Computed values

[r2SCAN+rVV10] clean AlAs(001)-c(4×4)β, reaction SiH4(g) → SiH3* + H* (dissociative adsorption) at the two atoms of one dimer (bare As and bare As), mid-block dimer, 1.28 nm² cell: Si-As distance at the transition state (a bond that the reaction forms) = 2.47 Å, H-As distance at the transition state (a bond that the reaction forms) = 1.87 Å, Si-H distance at the transition state (a bond that the reaction breaks) = 1.92 Å, lower bound on the transition state's imaginary frequency = 457 cm-1